First-principles data

We ran SevenNet-0 (machine-learned potential) on Pt6Si2Ge in P-6, hexagonal (remark: doubtful: the cell and its end members may not have kept one structure) and found that its E_mix (ref. Pt2Ge and Pt2Si, both P-62m) is -12.20 meV atom⁻¹.